DFT results

Formula & Symmetry & Functional & Computed smallest direct gap [eV] \\
\hline
tetragonal NaLi3Mg4Sb4O16 & No. 122 & HSE06 & 4.77 \\